L10 FePt (space group No. 123) by r2SCAN => elastic constant (C11) 392 GPa, elastic constant (C12) 89.4 GPa, elastic constant (C13) 171 GPa, elastic constant (C33) 319 GPa, elastic constant (C44) 104 GPa, elastic constant (C66) 46.7 GPa
Rb6GeF12 (space group No. 148) by r2SCAN => magnetic moment 0.11 μB per atom
Nb6MoMn (space group No. 139) by r2SCAN => log moment slope with log volume 2.90, hydrostatic bulk modulus 161 GPa
La2Ni15Cu2 (space group R-3m) by r2SCAN => magnetisation 0.33 T, spin polarisation at Fermi level -69 %
BaIn (space group No. 65) by r2SCAN => formation energy -0.55 eV per atom
ScVO3 (space group R-3) by r2SCAN+U => Curie Weiss temperature 55 K
YSc2AlN (space group No. 123) by r2SCAN => daylight through a 10 nm film 20 %, width of hyperbolic range 0.00 eV, mean interband ε2 from 800 to 2500 nm 6.5
La2ZnSnSe5 (space group No. 36) by r2SCAN+rVV10 => electron density of states mass 1.7 m_e, effective density of conduction states at 300 K 5.5e+19 per cm³, distance to the next conduction band 0.09 eV, hole mass 0.68 m_e, hole density of states mass 1.0 m_e, effective density of valence states at 300 K 2.6e+19 per cm³
SrCoGe (space group P4/nmm) by r2SCAN+rVV10 => largest spin moment within a sphere 1.38 μB
MoPt2Ge2Si (space group Pmc21) by r2SCAN => electrons per atom (filled shells, Ge 4p) 2.7, band centre from the Fermi level (filled shells, Ge 4p) -4.40 eV, electrons per atom (filled shells, Si 3p) 2.7, band centre from the Fermi level (filled shells, Si 3p) -4.55 eV
TiNb4C4 (space group No. 87) by r2SCAN (remark: metallic, and in good metals electrons carry most of the heat) => bulk over shear modulus 1.53, longitudinal sound speed 7.87 km/s, transverse sound speed 4.65 km/s, mean sound speed 5.16 km/s, Debye temperature 665 K, minimum lattice thermal conductivity 1.8 W/(m K)
YbRhIn (space group Pnma) by r2SCAN => states at the Fermi level per eV per atom of its element (Yb 5d) 0.35, states at the Fermi level per eV per atom of its element (Yb 4f) 1.38, states at the Fermi level per eV per atom of its element (Rh 4d) 0.50, states at the Fermi level per eV per atom of its element (In 5s) 0.054, states at the Fermi level per eV per atom of its element (In 5p) 0.45
Sc2InGa (space group No. 51) by r2SCAN => plasma frequency 2.07 eV, rms Fermi velocity 2.84 ×10⁵ m/s, resistivity times mean free path 36.8 ×10⁻¹⁶ Ω m², lowest plasma frequency 1.71 eV, highest plasma frequency 2.30 eV, resistivity times mean free path along best axis 31.4 ×10⁻¹⁶ Ω m²
Hf2NiSi2 (space group No. 12) by r2SCAN => unscreened plasma energy of free electrons 3.05 eV, least unscreened plasma energy over polarisations 2.75 eV, lowest plasmon 19.32 eV, sunlight absorbed by an opaque piece 48 %, daylight through a 10 nm film 24 %, width of hyperbolic range 0.00 eV
Sr2HfIrO6 (space group No. 225) by r2SCAN => log moment slope with log volume 0.11, hydrostatic bulk modulus 189 GPa
RbSnBrCl2 (space group No. 11) by r2SCAN+rVV10 => electron density of states mass 2.4 m_e, effective density of conduction states at 300 K 9.6e+19 per cm³, distance to the next conduction band 0.11 eV, hole mass 1.0 m_e, hole density of states mass 5.0 m_e, effective density of valence states at 300 K 2.8e+20 per cm³
BaPdSb2 (space group No. 63) by r2SCAN+rVV10 => mean Bader charge (Ba) 1.29 e, mean Bader charge (Pd) -0.64 e, mean Bader charge (Sb) -0.33 e
BaPt2GaSi (space group No. 129) by r2SCAN => mean Bader basin volume (Ba) 22.9 Å³, mean Bader basin volume (Pt) 24.6 Å³, mean Bader basin volume (Ga) 15.4 Å³, mean Bader basin volume (Si) 13.8 Å³
Au4AlSn5 (space group No. 12) by r2SCAN => plasma frequency 5.49 eV, rms Fermi velocity 8.97 ×10⁵ m/s, resistivity times mean free path 15.6 ×10⁻¹⁶ Ω m², lowest plasma frequency 3.66 eV, highest plasma frequency 6.41 eV, resistivity times mean free path along best axis 11.8 ×10⁻¹⁶ Ω m²
TlPt2S3 (space group P-3m1) by r2SCAN => hole mass (in the ab plane) 0.88 m_e, hole mass (along c) 0.44 m_e
Sr2MgIr3Ga4 (space group P-4m2) by r2SCAN => states at the Fermi level 0.52 per eV per atom
Y3InO (space group No. 1) by r2SCAN+rVV10 => states at the Fermi level per eV per atom of its element (Y 4d) 0.57, states at the Fermi level per eV per atom of its element (In 5s) 0.017, states at the Fermi level per eV per atom of its element (In 5p) 0.24, states at the Fermi level per eV per atom of its element (O 2p) 0.044
KAuF5 (space group P-1) by r2SCAN => nearest neighbours (Au–F) 1.91 Å, nearest neighbours (K–F) 2.64 Å
MgZn4Co6O16 (space group No. 8) by r2SCAN+U => electron mass (along b) 1.8 m_e, electron mass (along a) 1.9 m_e